Calculated properties

AgAlF$_6$ (space group No. 148), (01$\bar{1}$2) slab
functional: r2SCAN+rVV10
remark: about 0.9 eV more on a face of like energy
semi-local DFT ionization potential (IP): 9.51 eV
electron affinity χ from a semilocal functional: 8.15 eV

KSc$_3$Ta$_2$W$_2$O$_{16}$ (space group No. 13), (010) slab
functional: r²SCAN
semi-local DFT ionization potential (IP): 7.24 eV
electron affinity χ from a semilocal functional: 3.40 eV

Sn(SO$_4$)F$_2$ (space group No. 14), (103) slab
functional: r²SCAN
semi-local DFT ionization potential (IP): 9.28 eV
electron affinity χ from a semilocal functional: 5.78 eV

Li$_2$TeO$_4$ (space group No. 14), (100) slab
functional: r2SCAN+rVV10
semi-local DFT ionization potential (IP): 5.51 eV
electron affinity χ from a semilocal functional: 2.73 eV

RbAl$_3$Sb$_2$Te$_2$ (space group No. 119), (001) slab
functional: r2SCAN+rVV10
semi-local DFT ionization potential (IP): 2.02 eV
electron affinity χ from a semilocal functional: 0.51 eV

Cs4MgSe3 (space group P-1), (100) surface
functional: r2SCAN+rVV10
remark: about 0.8 eV less on a face of like energy
semi-local DFT ionization potential (IP): 3.73 eV
electron affinity χ from a semilocal functional: 1.09 eV

KBaTeF (space group No. 129), (001) slab
functional: r2SCAN+rVV10
semi-local DFT ionization potential (IP): 3.05 eV
electron affinity χ from a semilocal functional: 0.64 eV

Mn2SnO6 (space group P-31m), (10-11) surface
functional: r2SCAN+rVV10
semi-local DFT ionization potential (IP): 7.49 eV
electron affinity χ from a semilocal functional: 5.71 eV